Simulation summary

We ran RPBE//rev-vdW-DF2 on the reaction SiHN(C(CH3)(NCH3))(CH3)* → Me-amd* + SiH* on Ni-terminated δ-Ni2Si(100) (axes b < a < c) (Me-amd: N,N'-dimethylacetamidinate) and found that its intrinsic activation energy of the surface step, from the adsorbed reactant is 0.72 eV.
We ran PBE0-D3(BJ)//ωB97X-D3(BJ) on the gas-phase electron-impact dissociative ionization e + CoF2Cl → CoF2⁺ + Cl + 2e (remark: not checked against measurements) and found that its 0 K thermochemical threshold energy is 13.09 eV.